Calculated properties

HSE06 on r²SCAN geometries predicts that substitutional Mg on the Si site at the Si-core 90° Shockley partial in the basal plane of hexagonal SiC in P6_3mc (4H polytype, Burgers vector 1/3⟨1-100⟩, line along ⟨11-20⟩, glide plane (0001), core structure: glide set, with the single-period reconstruction, one defect per 12.3 Å of line) (remark: the same calculation in r2SCAN missed its lab check in Si; the clean core has a lower form, which was corrected for) has a binding energy to the dislocation (positive = attractive) at a Fermi level 0.76 eV above the VBM of 3.19 eV and a binding energy to the dislocation (positive = attractive) at a Fermi level 2.61 eV above the VBM of 1.03 eV.
DFT (PBEsol) predicts that the band of the bend of SiH bonded to two Si and Sn (the lower in wavenumber of 2 such; one mode per cell) at the reacting site before the step H* + H* → H2(g) (at the two atoms of one dimer (Si-H and Sn-H)) on otherwise pristine 2×1-reconstructed silicon (001) surface (slab model with a cell area of 2.4 nm²) (remark: not checked against measurements; rough, from few k-points) has a per-cell infrared absorption intensity summed over x and y in the surface plane of 140 km/mol.
RPBE//r²SCAN+rVV10 gives the etch step *ReBr3 + *Br → ReBr4(g) (the Re is an adatom, and takes Br from the terrace) on Re(0001) with 3.8 Br per nm² on its terrace (1.05 nm² cell) (remark: not checked against measurements; other bonds change too; the open-shell product is less sure) an overall barrier height with desorption, max(Ej − Ei) for state j after state i of 3.77 eV.
ωB97M-V//ωB97X-D3(BJ) gives the vapor-phase conversion of ZnCl2 and SiH2I2 into ZnClI and SiH2ClI by exchange of ligands an Eckart tunneling correction factor for the highest transition state at 100 °C of 1, an Eckart tunneling correction factor for the highest transition state at 200 °C of 1, an Eckart tunneling correction factor for the highest transition state at 300 °C of 1 and an Eckart tunneling correction factor for the highest transition state at 400 °C of 1.
G0W0@ωB97X-D3(BJ)//ωB97X-D3(BJ) gives gaseous As(OMe)2 (name: dimethoxoarsenic) (remark: not checked against measurements) a BE of occupied level 13 (levels counted from the highest, degeneracies grouped) of 16.3 eV, a BE of occupied level 14 (levels counted from the highest, degeneracies grouped) of 18.8 eV, a BE of occupied level 15 (levels counted from the highest, degeneracies grouped) of 19.3 eV, a BE of occupied level 16 (levels counted from the highest, degeneracies grouped) of 22.4 eV, a BE of occupied level 17 (levels counted from the highest, degeneracies grouped) of 22.9 eV and a BE of occupied level 18 (levels counted from the highest, degeneracies grouped) of 30.6 eV.
B3LYP-D4/C-PCM gives the third intermediate in the aqueous cleavage of the Si-N bond of Si(NH2)2(OH)-NHSiH3 (a cluster model of silicon nitride) by acid hydrolysis with H3O⁺ (6 further explicit waters, etchant at 1 mol/L, associative path; at this point: adduct) a Si–N distance to the leaving group of 1.729 Å.
HSE06 hybrid DFT gives gallium-site zirconium adjacent to an oxygen vacancy defect in β-Ga2O3 in C2/m (Ga site with 6 O neighbours at a mean 2.00 Å and O site with 3 Ga neighbours at a mean 1.87 Å, magnetic moment 0 μ_B at q = +1 and 1 μ_B at q = 0) (remark: the pair isn't bound at some charges; such values missed their lab check) a lattice relaxation energy in charge state +1, starting from the relaxed structure of charge state 0 of 1.21 eV, an electron–phonon coupling strength (Huang–Rhys factor) in charge state +1, from the geometry of charge state 0 of 49, an effective vibrational quantum ħΩ at charge +1 along the generalized coordinate Q between charge states +1 and 0 of 20 meV and an effective vibrational quantum ħΩ at charge 0 along the generalized coordinate Q between charge states +1 and 0 of 25 meV.
r²SCAN+rVV10 gives interstitial Pd in Ge4SeS3 in P-1 (an ordered alloy) a net atomic charge of Pd from Bader analysis, defect charge state +2 of -0.02 e, a net atomic charge of Pd from Bader analysis, defect charge state +1 of -0.05 e and a net atomic charge of Pd from Bader analysis, defect charge state 0 of -0.13 e.
HSE06 on r²SCAN geometries predicts that Zn on Ga's site at the Ga core of the 30° Shockley partial in GaSb in F-43m (Burgers vector 1/6⟨112⟩, line along ⟨110⟩, glide plane (111), core structure: glide set, with its core atoms paired along the line, one defect per 17.3 Å of line) (remark: not checked against measurements; an electronic state is unsure) has a thermodynamically stable defect charge state at the core, midgap Fermi level of -1 e and a most stable charge state in the bulk with the Fermi level at mid-gap of -1 e.
r²SCAN on r²SCAN+rVV10 geometries gives a C atom (in C7H9O3Ru; bonded to 3 H and C) of the adsorbed product of the step O-Ru(EtCp)* + O3 → O-Ru(EtCpO3)* (earlier: Ru(EtCp)(dmpd) binds at O-H and loses dmpd as Hdmpd; dmpd = 2,4-dimethylpentadienyl) on hydroxylated α-cristobalite SiO2(101) (single silanols, 4.9 OH/nm²) (coverage = 0.61/nm2) (remark: the product may have lower forms) a C Bader charge (ground state) of 0.06 e, a Bader charge of C with the core hole (hole charge included) of -1.11 e and an increase in the adsorbate's Bader electron population with the core hole (an overestimate of the charge transfer) of 0.07.
r²SCAN+rVV10//rev-vdW-DF2 gives the reaction Co(tmeda)* + O* → Co(CH3N(CH3)CH2CHN(CH3)CH3)* + OH* on Co(0001) (tmeda: tetramethylethylenediamine) (remark: the same calculation in rev-vdW-DF2 missed its lab check) an E_act vs. separately adsorbed reactants of 1.78 eV.
HISS + transition-state theory with r²SCAN prefactors predicts that interstitial H in non-crystalline In-Ga oxide of metal ratio In:Ga = 1:1 (site-averaged) (remark: a learned potential made the glass; not checked against measurements; in r2SCAN it would probably ionise first at some sites) has a lg(k/s⁻¹) for the lowest-barrier H jump from metal to metal at 100 °C in charge state -1 of 0.7.
RPBE//rev-vdW-DF2 predicts that Al(CH3)3 adsorbed on Al-terminated γ-TiAl(110) precovered with 17.5 F per nm² (1.37 nm² cell) (remark: the same calculation in rev-vdW-DF2 missed its lab check on clean surfaces; the surface itself rearranges; an adsorbed state may be short-lived; the layer has a lower arrangement that the search missed; the search may have missed a lower arrangement of the layer; may include a further rebuilding of the surface) has an adsorption energy E_ads (negative = bound) of -0.30 eV.
RPBE gives a regular Zr-O bond near the interface of orthorhombic Hf0.5Zr0.5O2(100) on amorphous SiO2 (0.6 Å into the orthorhombic Hf0.5Zr0.5O2 from interface 1, total charge 0, reaction: Zr-O + H2O → Zr-OH + H-O) (remark: one path at one site in one model; a route with other bond changes is lower; not checked against measurements) an ETS − EIS of 0.23 eV and an activation energy of the reverse reaction of 0.56 eV.
r²SCAN+rVV10 predicts that La-substituted m-phase ZrO2 (P21/c) with a La cation fraction of 6.25% and a compensating O-vacancy fraction of 1.56% (epitaxial constraint: polar phase (001), biaxial strain +1%, orientation of lowest energy for this phase, 1 SQS, Zr30La2O63) (remark: not checked against measurements) has an energy relative to the polar orthorhombic Pca2_1 film of -10.4 meV per formula unit.
rev-vdW-DF2 predicts that the reaction 9 Cu(dmap)2(g) + 18 [Al(CH3)2Cl]2(g) → Cu9Al4(s) + 18 Al(dmap)Cl2(g) + 14 Al(CH3)3(g) + 30 CH3(g) (dmap: 1-dimethylamino-2-propoxide) (remark: this method missed its lab check, putting depositions too far uphill) has an electronic energy change of the reaction, ΔE of 31.25 eV, a reaction free energy ΔG(T = 200 °C, pi = 1 bar for each gas) of 3.13 eV, a reaction free energy ΔG(T = 300 °C, pi = 1 bar for each gas) of -2.04 eV and a reaction free energy ΔG(T = 400 °C, pi = 1 bar for each gas) of -7.13 eV.